Formula & Theory & Y-Cl distance (centre to ligand) [Å] & Y-N distance (centre to ligand) [Å] & Intrinsic atomic orbital charge on the central Y [e] & Bader charge on the central Y [e] \\
\hline
gaseous YCl2(NHtBu) & PBE0-D3(BJ) & 2.462 & 2.097 & 1.29 & 2.13 \\